Within vdW-DF-C09, a neutral H interstitial (H_i) in GeSiO4 in P-421m, no. 113 (24-atom cell, from the pure elements) (remark: doubtful: it includes the strain energy of another functional's geometry) is found to have a formation energy E_f of 2.52 eV.
Within MACE-MPA-0+D3(BJ) (machine-learned potential), a neutral Sn vacancy (site 2 of 2) in MgZnSn2O6 in R3 (40-atom cell, from the pure elements) is found to have a formation energy E_f of 10.31 eV.
A neutral Ru vacancy (next to 8 Ru and 6 Si) in Ru5Si3 in Pbam (32-atom cell, Si-rich) was studied in DFT (PBE), where its formation energy E_f equals 1.25 eV.
A neutral H interstitial (H_i) in WMoTe4 in P21/m, no. 11 (24-atom cell, from the pure elements) was studied in r2SCAN+D3(BJ) (remark: doubtful: it includes the strain energy of another functional's geometry), where its formation energy E_f equals 0.59 eV.
A neutral missing Se atom (V_Se) (next to 6 Pb) in Pb2SnSe3 in P-3m1, no. 164 (24-atom cell, from the pure elements) was studied in DFT (PBEsol), where its formation energy E_f equals 2.07 eV.
Within MACE-MPA-0 (machine-learned potential), a neutral missing Sc atom (V_Sc) (site 1 of 2) in Sc2InGaO6 in R3, no. 146 (40-atom cell, from the pure elements) is found to have a formation energy E_f of 12.39 eV.
A neutral In-on-Ga antisite in InGaSSe in P-6m2 (32-atom cell, from the pure elements) was studied in DFT-LDA (remark: doubtful: it includes the strain energy of another functional's geometry), where its formation energy E_f equals 0.16 eV.
Within MACE-MPA-0 (machine-learned potential), a neutral missing Ti atom (V_Ti) in HfTiSi2 in P21/m, no. 11 (32-atom cell, from the pure elements) is found to have a formation energy E_f of 2.96 eV.
Within DFT (PBE), neutral In on the P site (In_P) in InAlP2 in P-4m2, no. 115 (32-atom cell, from the pure elements) (remark: doubtful: it includes the strain energy of another functional's geometry) is found to have a formation energy E_f of 3.69 eV.
Within optB88-vdW, a neutral missing C atom (V_C) in Ge3Si2C in P3m1, no. 156 (24-atom cell, from the pure elements) (remark: doubtful: it includes the strain energy of another functional's geometry) is found to have a formation energy E_f of -2.20 eV.
A neutral missing Zn atom (V_Zn) in CdZnTe2 in P3m1, no. 156 (36-atom cell, from the pure elements) was studied in DFT-LDA, where its formation energy E_f equals 2.07 eV.
A neutral O interstitial (O_i) in hexagonal close-packed titanium (36-atom cell, from the pure elements) was studied in DFT (PBE), where its formation energy E_f equals -5.55 eV.
A neutral Si interstitial (Si_i) in diplatinum silicide in I4/mmm, no. 139 (24-atom cell, Si-rich) was studied in PET-OMat-S (machine-learned potential), where its formation energy E_f equals 2.11 eV.
Within DFT (PBE), a neutral F interstitial (F_i) in ScInNb2O8 in P2, no. 3 (24-atom cell, from the pure elements) (remark: doubtful: it includes the strain energy of another functional's geometry) is found to have a formation energy E_f of 0.84 eV.
Within DFT (PBEsol), a neutral In interstitial (In_i) in ScIn2AlO6 in Cm, no. 8 (30-atom cell, from the pure elements) (remark: doubtful: it includes the strain energy of another functional's geometry) is found to have a formation energy E_f of 2.69 eV.
Neutral Hf on the Si site (Hf_Si) (site 2 of 2) in HfZrSi2O8 in I-4m2, no. 119 (36-atom cell, from the pure elements) was studied in DFT (PBEsol) (remark: doubtful: it includes the strain energy of another functional's geometry), where its formation energy E_f equals 0.15 eV.